Simulation summary

Crystal & System & Theory & Remark & Stable charge state at the a-InGaZn4O7 VBM [e] & q at E_F = E_CBM of amorphous InGaZn4O7 [e] \\
\hline
near-interface oxygen vacancy in a-HfO2/a-InGaZn4O7 & 6.7 Å into the amorphous InGaZn4O7 from interface 1 & TASK & one site in one model; shallow levels aren't counted; a lower structure may be missing & 2 & 0.00 \\
V_O with added N near the a-Al2O3/a-InGaZn4O7 interface & 0.2 Å into the amorphous Al2O3 from interface 1 & HSE06 & one site in one model; shallow levels aren't counted; includes a wider rearrangement of the stack; a charge that is stable in HSE06 wasn't tried in r2SCAN & 3 & -1 \\